{"formula": "α-quartz GeO2", "sg": "P3121", "case": "interstitial Mo", "xc": "DFT (r2SCAN)", "Q_Bader(Mo), q = 0 [e]": 1.71, "Q_Bader(Mo), q = -1 [e]": 1.57, "Q_Bader(Mo), q = -2 [e]": 1.47}